elementary step ScCl3* → ScCl2* + Cl* on Al3Sc(111) (Al/Sc termination, CH3CH(CH2)CH3 precoverage 3.4 nm⁻²), 1.16 nm² of surface per periodic cell by harmonic transition-state theory on optB88-vdW//rev-vdW-DF2 (remark: the same calculation in rev-vdW-DF2 missed its lab check on clean surfaces' barriers; the saddle has no imaginary mode on a rigid slab; the layer rearranges into a higher form than its reference, and a lower one may exist; may be too fast, as any rise to the separated fragments isn't counted) → log10 of the reactive uptake coefficient at 300 °C, excluding site blocking by the layer 0.0
an extra La atom in amorphous SrTiO3, Fermi level at mid-gap by HSE06 on r2SCAN geometries (remark: not checked against measurements; a learned potential made the glass) → minimum-energy charge state q 3 e
interstitial H near the interface of SiO2 on relaxed Si0.25Ge0.75(001), 8.6 Å from interface 1 on the Si0.25Ge0.75 side, q = +1: bonded to 1 Ge and 1 Si, q = -1: bonded to 1 Si by HSE06 (remark: one site in one model; shallow levels aren't counted) → q(EF = E_VBM), Si0.25Ge0.75 1 e, favored charge state under n-type-limit conditions, EF = EC of Si0.25Ge0.75 -1 e
amorphous oxide with a metal composition of In:Ga:Zn = 10:1:1, In atom (bonded to 6 O; 3.30 Å from the defect) at interstitial H (charge -1; as H on metal; nearest metals Zn at 1.8 Å, In at 1.9 Å, In at 2.9 Å, In at 3.3 Å and In at 3.4 Å) by r2SCAN (remark: such values missed their lab check, which had only other elements; a learned potential made the glass; the structure isn't a minimum in HSE06; usually not the lowest form at this charge) → ¹¹⁵In NQCC (C_Q) 223 MHz, electric-field-gradient (EFG) asymmetry η 0.03